tetragonal SrTiO3 [I4/mcm], Hg on Ti's site, charge -1, spin 1/2, about C1 symmetry
functional: DD-PBE0 on HSE06 geometries
remark: this charge is never the stable one; some of the distortion may be the host's own
integrated spin density summed over all Hg sites: 0.27 electrons
integrated spin density summed over all O sites: 0.70 electrons
integrated spin density summed over all Sr sites: -0.01 electrons
integrated spin density summed over all Ti sites: 0.04 electrons